DFT results

## amorphous In-Ga-Zn oxide (In:Ga:Zn = 5:1:6), In atom (bonded to 5 O; 3.60 Å from the defect) at an O vacancy (charge 0; the missing O was bonded to 3 In; nearest metals In at 1.5 Å, In at 2.2 Å, In at 2.6 Å, In at 3.5 Å and Zn at 3.5 Å)
DFT-r2SCAN results
remark: such values missed their lab check, which had only other elements; a learned potential made the glass; includes a lasting rearrangement of the glass
C_Q (e²qQ/h) of ¹¹⁵In: -348 MHz
asymmetry η_Q of the quadrupole coupling tensor: 0.54